Zr5Ti3Au2Ag2 [Imm2, #44] by r2SCAN => mean interatomic distance between titanium and its 12 nearest neighbouring atoms 3.036 Å
Sc4PdAg3 [P4/mmm], (110) surface, 9.4 Å film by HSE06 => work function 3.52 eV
YNi2Ga [P6_3/mmc, #194], point defect V(Ni) (q = 0), relative to the pure elements, supercell of 32 atoms by HSE06 (remark: doubtful: it includes the strain energy of another functional's geometry) => E_form 0.98 eV
tungsten dinitride [Fd-3m, #227], tungsten-site vanadium, V doping level: 6.25% by r²SCAN+D3(BJ)-ATM => calculated widest DOS gap near the Fermi level EF 0.854 eV, calculated energy gap between occupied and unoccupied states 0.000 eV
FeRhNi2 [P4/mmm, #123], point defect Ni(Fe) (q = 0), 32-site supercell by PBEsol => DOS within ~0.4 eV of EF 1.130 states/eV per atom, DOS spin polarization near EF -17.46 %, net spin magnetic moment per cell 35.68 μ_B, largest on-site spin moment 2.882 μ_B
magnesium hexafluorostannate [R-3, #148], point defect Bi(Sn), 1 in every 4 substituted by r2SCAN (remark: doubtful: differences from other cells or methods may come from unequal k-meshes, smearings or other settings) => largest on-site spin moment 0.197 μ_B
Hf2Rh6C(111) slab [Fm-3m, #225], 13.7 Å thick film by HSE12 => calculated bandgap 0.00 eV
HfSnS3Te [Cm, #8] by HISS => DOS within ~0.4 eV of EF 0.023 states/eV per atom
Zr6CuTe2 [P31m, #157], point defect Cl(Te), 1 in every 12 substituted by PBEsol => energy of substitution 1.38 eV
Cu2HgSnS4 [I-42m], As substituting for Hg, 1 in 4 by r2SCAN (remark: doubtful) => net spin magnetic moment per cell 0.194 μ_B, largest on-site spin moment 0.046 μ_B
TaRh2Zn [I4/mmm, #139] by PBEsol => formation energy -0.59 eV per atom
Ta2S3(110) slab [P2_1/m, #11], 5.7 Å thick film by r2SCAN => ionization potential (IP) 4.55 eV
RaS2 [C2/c] by HSE06 => lattice parameter a 9.498 Å, b 4.908 Å, c-axis lattice parameter 9.341 Å
RhNiSi4(11-20) slab [R-3m, #166], 5.8 Å thick film by r2SCAN => nearest-neighbor distance averaged over all atoms 2.319 Å, slab thickness between the outermost nuclei 3.842 Å, separation of the closest pair of atoms 2.283 Å
MgTi3C [Pm-3m, #221], point defect Pb(Mg), 1 in every 7 substituted by LDA => DOS within ~0.4 eV of EF 0.656 states/eV per atom
BaZnGa(11-20) slab [P6_3/mmc, #194], 10.9 Å thick film by HSE06 (remark: doubtful: it includes the strain energy of another functional's geometry) => surface formation energy 0.68 J m-2
GaAl3P3Bi [R3m] by PET-OMAD-S (machine-learned potential) => bulk modulus B0 67 GPa
TaSi6C7 [R3m, #160] by HSE03 (remark: doubtful: the average over energy may be far from the value at the Fermi level itself, and can even change the other way) => DOS within ~0.4 eV of EF 0.121 states/eV per atom
Ra2ScSbO6 [Fm-3m, #225] by r²SCAN-L (remark: doubtful) => harmonic average of the effective mass of holes over crystal directions 1.405 m₀
Cs2CaF4 [I4/mmm], (001) surface, 22.1 Å film by vdW-DF-cx => ionization potential (IP) 5.96 eV
MgCu2In, slab model of the (110) surface, thickness of about 11 Å, with substitution of the outermost Cu by Au by HSE06 => calculated bandgap 0.00 eV
mu-W6Fe7 by PET-OMat-S (machine-learned potential) => V/N 13.0 Å³/atom
Co8Ge [I4/mmm, #139], point defect C(i) (q = 0), 27-site supercell by PBEsol => DOS within ~0.4 eV of EF 1.081 states/eV per atom, DOS spin polarization near EF -45.46 %, net spin magnetic moment per cell 30.88 μ_B, largest on-site spin moment 1.542 μ_B
HfTaTi2Se8 [Cm, #8], free-standing 2D crystal, 2 monolayers by HSE12s => work function 5.13 eV
PdNiCu [I4mm, #107] by HSE12s => DOS within ~0.4 eV of EF 0.279 states/eV per atom, DOS spin polarization near EF -26.19 %, largest on-site spin moment 1.468 μ_B
Ca2MgSbBi [Cmc21], neutral Sb vacancy, 30-atom cell, from the pure elements by PET-MAD-S 1.6+D3(BJ) (machine-learned potential) => E_form 3.79 eV
Y2Pd6B [P4/mmm], neutral Y vacancy, 36-atom cell, from the pure elements by PBEsol => E_form 3.35 eV
3R-copper indium oxide, point defect Te(In), 1 in every 7 substituted by r2SCAN => calculated widest DOS gap near the Fermi level EF 1.299 eV, calculated energy gap between occupied and unoccupied states 0.000 eV
Ir2Co4Pt [C2, #5] by r2SCAN => DOS within ~0.4 eV of EF 0.970 states/eV per atom, DOS spin polarization near EF -47.59 %, largest on-site spin moment 2.172 μ_B
VSnO2 [R-3m], (11-20) surface, 4.6 Å film by r2SCAN => surface formation energy 1.08 J m-2
Zr2Rh2In [P4/mbm], (100) surface, 7.5 Å film by HSE06 (remark: doubtful: it includes the strain energy of another functional's geometry) => surface formation energy 1.78 J m-2
MnBiS2Cl(010) slab [Pnma, #62], 3.8 Å thick film by HSE06 (remark: not the ground state) => nearest-neighbor distance averaged over all atoms 2.438 Å, slab thickness between the outermost nuclei 2.853 Å, separation of the closest pair of atoms 2.339 Å